Computed values

Crystal & Symmetry & System & Functional & Remark & E$_f$ [eV] \\
\hline
SrCa2TeO6 & R-3 & neutral Sr-on-Ca antisite, 40-atom cell, from the pure elements & r²SCAN & - & 0.05 \\
ordered Sc$_{0.6}$In$_{0.2}$Ga$_{0.2}$N & No. 160 & neutral O interstitial defect, 40-atom cell, μ$_i$ = μ$_i$(pure element) & r²SCAN & - & 0.90 \\
Al$_3$Ga$_4$As$_7$ & No. 1 & neutral As antisite on the Ga site (site 2 of 2), 42-atom cell, μ$_i$ = μ$_i$(pure element) & PET-OMat-S (machine-learned potential) & - & 1.81 \\
Sn$_4$ZnCo$_2$ & No. 166 & neutral Zn antisite on the Sn site (9-fold site), 28-atom cell, μ$_i$ = μ$_i$(pure element) & GGA-PBEsol & - & 0.73 \\
Al$_5$In$_2$Sb$_7$ & No. 119 & neutral In vacancy, 28-atom cell, μ$_i$ = μ$_i$(pure element) & GGA-PBEsol & doubtful & 2.49 \\
Ga$_9$Cu$_2$Sc$_3$ & No. 71 & neutral Cu self-interstitial, 42-atom cell, μ$_i$ = μ$_i$(pure element) & LDA & doubtful: it includes the strain energy of another functional's geometry & 0.74 \\
AlAu$_5$Pd$_6$ & No. 71 & neutral Pd vacancy (next to 1 Al, 7 Au and 5 Pd), 24-atom cell, μ$_i$ = μ$_i$(pure element) & HSE06 & doubtful: it includes the strain energy of another functional's geometry & 1.17 \\
Cr$_3$N & No. 149 & neutral Cr vacancy, N-rich limit, 24-atom supercell & HSE06 & doubtful: it includes the strain energy of another functional's geometry & 1.31 \\
Ba$_3$SiO & No. 62 & neutral Cu interstitial defect, 40-atom cell, μ$_i$ = μ$_i$(pure element) & SevenNet-l3i5 (machine-learned potential) & doubtful: it relaxed to a cell whose proportions differ from the given one's by over 8% & 0.54 \\
In$_5$Hf$_4$Mg & No. 123 & neutral In antisite on the Mg site, 40-atom cell, μ$_i$ = μ$_i$(pure element) & GGA-PBEsol & - & 0.53 \\
MoTiB$_4$ & No. 191 & neutral Mo vacancy, 24-atom cell, μ$_i$ = μ$_i$(pure element) & rVV10 & doubtful: it includes the strain energy of another functional's geometry & 0.46 \\
Al$_6$GaAs$_6$Sb & No. 8 & neutral H interstitial defect, 42-atom cell, μ$_i$ = μ$_i$(pure element) & SOGGA & doubtful: it includes the strain energy of another functional's geometry & 1.29 \\
ordered PdIn$_{0.75}$Al$_{0.25}$ & No. 146 & neutral N interstitial defect, 32-atom cell, μ$_i$ = μ$_i$(pure element) & vdW-DF-cx & doubtful: it includes the strain energy of another functional's geometry & 1.75 \\
Ca2Cu7Al3 & P2/m & neutral Al-on-Cu antisite (site 1 of 5), 24-atom cell, from the pure elements & HSE06 & doubtful: it includes the strain energy of another functional's geometry & -0.37 \\
MgInCl3 & Pm-3m & neutral Cl vacancy, 40-atom cell, from the pure elements & HSE06 & doubtful: it includes the strain energy of another functional's geometry & 4.32 \\
Al$_2$CuPt$_2$ & No. 127 & neutral Al vacancy, 30-atom cell, μ$_i$ = μ$_i$(pure element) & r²SCAN+rVV10 & - & 2.42 \\
Y$_2$Ge & No. 157 & neutral Y vacancy (12-fold site), Y-rich limit, 27-atom supercell & GGA-PBEsol & - & 1.61 \\
ordered WSe$_{0.5}$Te$_{1.5}$ & - & neutral W vacancy (next to 2 Se, 4 Te and 2 W) in a sheet, 36-atom cell, μ$_i$ = μ$_i$(pure element) & r²SCAN+rVV10 & - & 2.17 \\
Al$_{16}$Ir$_7$Ti$_6$ & No. 225 & neutral Ir vacancy (site 2 of 2), 29-atom cell, μ$_i$ = μ$_i$(pure element) & HSE06 & doubtful: it includes the strain energy of another functional's geometry & 3.80 \\
AlPdSr$_2$ & No. 160 & neutral Al antisite on the Pd site, 28-atom cell, μ$_i$ = μ$_i$(pure element) & GGA-PBEsol & - & 1.22 \\
Al$_6$P$_2$As$_3$Sb & No. 25 & neutral As antisite on the Al site (site 4 of 6), 24-atom cell, μ$_i$ = μ$_i$(pure element) & SevenNet-0 (machine-learned potential) & - & 1.65 \\
Zn$_4$Pt$_4$La$_3$ & No. 12 & neutral La antisite on the Pt site (next to 2 Zn), 33-atom cell, μ$_i$ = μ$_i$(pure element) & GGA-PBEsol & - & 2.95 \\
Fr$_2$SiCl$_6$ & No. 225 & neutral Fr vacancy, 36-atom cell, μ$_i$ = μ$_i$(pure element) & SCAN+rVV10 & doubtful: it includes the strain energy of another functional's geometry & 6.11 \\
Ti4Ni2P3 & Amm2 & neutral Ti vacancy (site 3 of 3), 36-atom cell, from the pure elements & r²SCAN+rVV10 & - & 2.91 \\